Simulation summary

| Compound | Space group | Case | Method | Remark | Defect formation energy [eV] |
|---|---|---|---|---|---|
| Pd$_2$Pt$_4$V | C2/m | neutral antisite vanadium on the palladium sublattice, 28-atom supercell, referenced to the pure elements | SG4 | doubtful: it includes the strain energy of another functional's geometry | -0.85 |
| CdHg2S2Se | C2 | neutral Cu interstitial, 24-atom cell, from the pure elements | rVV10 | - | 0.95 |
| CoCr$_3$ | Pm$\bar{3}$n | neutral missing cobalt atom (VCo), Cr-rich environment, 32 atoms per supercell | SOGGA11 | doubtful: it includes the strain energy of another functional's geometry | 2.08 |
| Pd$_9$ZrLa$_2$ | P4/mmm | neutral antisite zirconium on the lanthanum sublattice (ZrLa), 24-atom supercell, referenced to the pure elements | OFR2 | doubtful: it includes the strain energy of another functional's geometry | 0.23 |
| ZnMn$_4$Ta | F$\bar{4}$3m | neutral antisite zinc on the tantalum sublattice (ZnTa), 24-atom supercell, referenced to the pure elements | MACE-MPA-0 (machine-learned potential) | - | 1.83 |
| WNb$_4$C$_2$N$_3$ | P$\bar{6}$m2 | neutral antisite niobium on the tungsten sublattice (NbW), 40-atom supercell, referenced to the pure elements | TM | doubtful: it includes the strain energy of another functional's geometry | -2.05 |
| AgAu$_2$Pd$_5$ | Pbam | neutral missing palladium atom (VPd) (site 2 of 3), 32-atom supercell, referenced to the pure elements | PET-OMat-S (machine-learned potential) | - | 1.07 |
| MoW$_3$S$_5$Te$_3$ | Pm | neutral missing tellurium atom (VTe) (site 2 of 3), 24-atom supercell, referenced to the pure elements | TM | doubtful: it includes the strain energy of another functional's geometry | 2.45 |
| GaNiRu$_2$Sc$_4$ | R$\bar{3}$m | neutral antisite scandium on the nickel sublattice (ScNi), 32-atom supercell, referenced to the pure elements | r2SCAN | - | 1.84 |
| Ga$_4$B$_2$As$_5$Sb | P3m1 | neutral missing boron atom (VB) (site 1 of 2), 36-atom supercell, referenced to the pure elements | MS-PBEl | doubtful: it includes the strain energy of another functional's geometry | 0.83 |
| Ti4NbCN4 | I4/mmm | neutral Ti-on-Nb antisite, 50-atom cell, from the pure elements | r2SCAN+SOC | doubtful: it includes the strain energy of another functional's geometry | -1.30 |
| Cu$_5$Pt$_2$Ge | Pbam | neutral missing germanium atom (VGe), 32-atom supercell, referenced to the pure elements | HSE06 | doubtful: it includes the strain energy of another functional's geometry | 1.19 |
| Ga$_2$Ti$_3$N | P4$_1$32 | neutral missing titanium atom (VTi), 24-atom supercell, referenced to the pure elements | r2SCAN | - | 2.80 |
| AlMoTiN | P$\bar{3}$m1 | neutral antisite aluminum on the titanium sublattice (AlTi), 32-atom supercell, referenced to the pure elements | SevenNet-l3i5 (machine-learned potential) | - | 1.59 |
| Au$_4$FBr$_3$ | Cmm2 | neutral missing fluorine atom (VF), 32-atom supercell, referenced to the pure elements | SevenNet-0+D3(BJ) (machine-learned potential) | - | 2.30 |
| Al$_2$GaN$_3$ | P4/nmm | neutral antisite aluminum on the gallium sublattice (AlGa), 48-atom supercell, referenced to the pure elements | PBEsol | - | -2.42 |